When unstrained KMgF3 (perovskite, Pm-3m) is measured, the density is 3.15 g/cm³. Within PBE, cubic perovskite KMgF$_3$ (+1% (110) biaxial strain) is found to have a density of 2.977 g/cm^3, a mean NN distance of 2.194 Å, a d$_{min}$(Mg–first shell) of 2.027 Å, a distance from magnesium to the furthest atom in its first coordination sphere of 2.043 Å and an out-of-plane strain normal to (110) of -0.595 %. Within PBEsol, RuIrCuPt (space group P4mm) is found to have a density of 16.96 g/cm^3, a mean NN distance of 2.628 Å, a lattice constant a of 2.704 Å, a unit-cell parameter c of 7.388 Å and an average of the 8 shortest interatomic distances from the Pt site of 2.678 Å. Within PBE, Sc3AlO6 (space group R3) is found to have a density of 3.868 g/cm^3, a mean NN distance of 1.990 Å, a lattice constant a of 5.238 Å, a unit-cell parameter c of 13.97 Å and an average of the 6 shortest interatomic distances from the Sc site of 2.141 Å. Within PBEsol, Li$_5$AsO (space group #216) is found to have a density of 1.992 g/cm^3, a mean NN distance of 2.069 Å, a lattice constant a of 7.483 Å and an average of the 16 shortest interatomic distances from the As site of 3.132 Å. Within PBEsol, Na$_3$Co$_3$GeO$_8$ (space group #10) is found to have a density of 4.931 g/cm^3, a mean NN distance of 1.991 Å, a lattice constant a of 4.929 Å, a cell length b of 5.736 Å, a unit-cell parameter c of 5.590 Å and a lattice angle β of the conventional cell of 108.0 °. Within PBE, YScPb (space group #139) is found to have a density of 6.861 g/cm^3, a mean NN distance of 3.145 Å, a lattice constant a of 4.494 Å, a unit-cell parameter c of 16.35 Å and an average of the 9 shortest interatomic distances from the Pb site of 3.183 Å. Cd$_4$Se$_3$Te (space group #156) was studied in PBEsol, where its density equals 5.693 g/cm^3, its mean NN distance equals 2.658 Å, its lattice constant a equals 4.378 Å, its unit-cell parameter c equals 14.30 Å and its average of the 4 shortest interatomic distances from the Cd site equals 2.683 Å. Within PBE, MoCr$_2$Pb$_6$ (space group #21) (remark: not the ground state; doubtful) is found to have a density of 10.66 g/cm^3, a mean NN distance of 3.082 Å, a lattice constant a of 5.729 Å, a cell length b of 9.697 Å, a unit-cell parameter c of 8.095 Å and an average of the 10 shortest interatomic distances from the Pb site of 3.227 Å.